Computed values

compound & space group & case & theory & energy of a vacancy of the most electronegative element [eV] & change of the net moment by a vacancy [μB] \\
\hline
LiFeO2 & I-42d & neutral O vacancy & r²SCAN+U & 4.17 & 0.00 \\
cubic perovskite SrTaO3 & - & neutral O vacancy & DFT (r2SCAN) & 5.86 & 0.00 \\
MgSc2Se4 spinel & - & neutral Se vacancy & r²SCAN+rVV10 & 4.14 & 0.00 \\
Ba3TiS5 & I4/mcm & neutral S vacancy & r²SCAN+rVV10 & 3.23 & 0.96 \\